DFT results

formula, symmetry, method, density [g/cm³], cohesive energy [eV/atom], states at Fermi level [per eV per atom]
Ba3SnO, I4/mcm, DFT-r2SCAN, 5.55, 4.07, 0.02